DFT results

formula  space group  theory  result
perovskite CaRhO₃  -  DFT-r2SCAN  magnetic moment on the rhodium atom 0.50 μ_B
PdAuAl  Cmcm  DFT-r2SCAN  bandwidth of hyperbolic dispersion 0.00 eV; mean imaginary part of the interband dielectric function from 800 to 2500 nm 22
La₃Al₄Sn₂  C2/m  DFT-r2SCAN  L* (CIELAB colour) 74; CIELAB a* 3; color parameter b* 1; chroma C* 4
La₃CoGaS₇  P6₃  DFT-HSE06  calculated direct gap Eg^dir 2.85 eV